Simulation summary

Y4PtAl3 (Pmm2) was studied in r²SCAN, with independent particles, where its thin-film extinction coefficient (k) at λ = 365 nm equals 1.75 and its 365 nm refractive index (RI) of the film equals 2.21.

Within r²SCAN, with independent particles, Hf4InN3 (P6_3/mmc, #194) is found to have a thin-film extinction coefficient (k) at λ = 365 nm of 2.32 and a 365 nm refractive index (RI) of the film of 1.63.

Ca2Pt6As3 (P-62m) was studied in r²SCAN, with independent particles, where its thin-film extinction coefficient (k) at λ = 365 nm equals 2.43 and its 365 nm refractive index (RI) of the film equals 2.00.

Within r²SCAN, with independent particles, Te2Tm5Zn2 (Cmce, #64) is found to have a thin-film extinction coefficient (k) at λ = 365 nm of 1.42 and a 365 nm refractive index (RI) of the film of 2.48.

Within r²SCAN, with independent particles, Y11Ag4In9 (Cmmm) is found to have a thin-film extinction coefficient (k) at λ = 365 nm of 2.72 and a 365 nm refractive index (RI) of the film of 1.94.

Within r²SCAN+rVV10 with the gap of HSE06, with independent particles, Cs2SnTe4Zn (I-42m, #121) is found to have a thin-film extinction coefficient (k) at λ = 365 nm of 0.55 and a 365 nm refractive index (RI) of the film of 2.67.

Within r²SCAN+rVV10, with independent particles, MgRhBi (P42/mnm) is found to have a thin-film extinction coefficient (k) at λ = 365 nm of 2.25 and a 365 nm refractive index (RI) of the film of 2.59.

Within r²SCAN, with independent particles, Dy2Ir3Y2 (R-3m, #166) is found to have a thin-film extinction coefficient (k) at λ = 365 nm of 1.92 and a 365 nm refractive index (RI) of the film of 2.57.

Within r²SCAN+U with the gap of HSE06, with independent particles, CrTiTaO6 (P42nm) is found to have a thin-film extinction coefficient (k) at λ = 365 nm of 0.00 and a 365 nm refractive index (RI) of the film of 2.58.

MgB4 (Pnma) was studied in r²SCAN+rVV10 with the gap of HSE06, with independent particles, where its thin-film extinction coefficient (k) at λ = 365 nm equals 0.81 and its 365 nm refractive index (RI) of the film equals 3.55.

Sr2ScTaO6 (P21/c) was studied in r²SCAN with the gap of HSE06, with independent particles, where its thin-film extinction coefficient (k) at λ = 365 nm equals 0.00 and its 365 nm refractive index (RI) of the film equals 2.12.

Within r²SCAN, with independent particles, MnPd6Tl (I4mm, #107) is found to have a thin-film extinction coefficient (k) at λ = 365 nm of 2.72 and a 365 nm refractive index (RI) of the film of 1.87.